Calculated properties

Crystal, Symmetry, Case, Theory, Remark, Result
non-crystalline InGaZnO4, -, "O atom (bonded to 1 In, 2 Ga and 1 Zn; 2.59 Å from the defect) at interstitial H (charge -1; as a hydroxyl; nearest metals Ga at 2.4 Å, Ga at 2.5 Å, Ga at 2.7 Å, In at 2.8 Å and Ga at 2.9 Å)", HSE06 on r2SCAN geometries, "such values missed their lab check; a learned potential made the glass; it may ionize in a larger cell; metals trap two of the electrons, and in HSE06 such forms are almost never as stable as charge +1", electric quadrupole coupling constant C_Q of the O-17 nucleus 2.41 MHz
amorphous InGaO_x (In/Ga = 1/1), -, "Ga atom (neighbours O at 1.87, 1.88, 1.88, 1.93 and 2.11 Å; nearest metal Ga at 3.12 Å; 5.09 Å from the defect) at an O vacancy holding one H (charge 0; as H on metal; the missing O was bonded to 3 In and 1 Ga; nearest metals In at 1.6 Å, Ga at 2.2 Å, In at 2.3 Å, In at 3.3 Å and Ga at 3.6 Å)", HSE06 on r2SCAN geometries, not checked against measurements; a learned potential made the glass; this method's Ga and In couplings were 30 to 70% too small in two measured radicals; the isotropic part lacks core polarization; this form is never the stable one in HSE06, isotropic ⁶⁹Ga hyperfine interaction A_iso 25.2 MHz; smallest-magnitude principal component of the ⁶⁹Ga HFC tensor 23.3 MHz; ⁶⁹Ga hyperfine principal value (intermediate in magnitude) 23.6 MHz; ⁶⁹Ga hyperfine coupling Azz (largest-magnitude principal value) 28.7 MHz
cubic BAs, F-43m, "Sb_{B} center, neutral defects at 1e20 cm⁻³", HSE06 (partly with r2SCAN force constants) + T-matrix and Boltzmann transport, "the same calculation in r2SCAN missed its lab check; rough, as its electronic state depends on the k-points; rough, as an atom is too loosely held to be harmonic; the force constants are rough", defect contribution to the mean phonon scattering rate at 1.5 THz 16 ns⁻¹; defect contribution to the mean phonon scattering rate at 2 THz 190 ns⁻¹; defect contribution to the mean phonon scattering rate at 3 THz 29 ns⁻¹; defect contribution to the mean phonon scattering rate at 4 THz 73 ns⁻¹; defect contribution to the mean phonon scattering rate at 6 THz 74 ns⁻¹; defect contribution to the mean phonon scattering rate at 8 THz 85 ns⁻¹
reaction of the silicon oxynitride model cluster Si(NHSiH3)2(OH)-OSiH3 with H3PO4 in water to break the Si–O bond, -, "3 additional explicit water molecules, 1 M etchant, associative mechanism", ωB97M-V/C-PCM//B3LYP-D4, this method missed its lab check; the change with temperature is unreliable, log10 of the Eyring rate constant per bond (s⁻¹) at 80 °C and 1 M etchant 0.2; log10 of the Eyring rate constant per bond (s⁻¹) at 160 °C and 1 M etchant 0.2